Co3NiB4 [Pm] / GGA-PBEsol / incompressibility 317 GPa
Ir3Sn2Ti2 [R3m] / PET-OMat-S (machine-learned potential) (remark: doubtful: the cell is unstable against strain in DFT) / incompressibility 172 GPa